Crystal & Case & Functional & Remark & Bader charge on Ga at the site of attack [e] & AIM charge on the departing oxygen atom [e] & net Bader charge on the reacting molecule's attacking H [e] & Partial charge (Bader) on the transferred H [e] \\
\hline
InGaZnO4 in non-crystalline form & reaction Ga-O + H2 → Ga-H + H-O of one molecule with one Ga-O bond, at one 1.89 Å bond picked for a low transition state, with the attacked Ga bonded to 5 O, and the leaving O to 2 Ga and 1 Zn at angles of 96° and 149° to the bond, with the molecule beside it, before it reacts & r²SCAN+rVV10 & a learned potential made the glass; other bonds change too & 1.93 & -1.25 & -0.05 & 0.01 \\